Calculated properties

| formula | case | method | remark | result |
|---|---|---|---|---|
| cubic Y2O3 | As interstitial migration, path: the lowest for long-range travel, charge -1 | r2SCAN meta-GGA | not checked against measurements | diffusion barrier 1.14 eV |
| prereaction complex for the ligand exchange Nb(CH3)3Cl2(g) + AlCl3(g) → Nb(CH3)2Cl3(g) + Al(CH3)Cl2(g) | calculated as a singlet | ωB97M-V//ωB97X-D3(BJ) | not checked against measurements | H − H(separated reactants) at 298 K -73.8 kJ mol⁻¹ |